{"compound": "TaIr", "space_group": "Pnma", "method": "PBEsol", "aggregate shear-wave velocity VS [km/s]": 2.220, "Debye temperature from elastic constants [K]": 295.1}
{"compound": "Li2TiTeO6", "space_group": "R3", "method": "r2SCAN+D3(BJ)-ATM", "formation energy from the elements [eV atom⁻¹]": -2.20}
{"compound": "MgMoCu2", "space_group": "P4/mmm", "method": "LDA", "mean atomic volume [Å³/atom]": 13.4}
{"compound": "Ni2PdPt3Sb6", "space_group": "R-3", "method": "LDA (VWN)", "theoretical band gap [eV]": 0.00}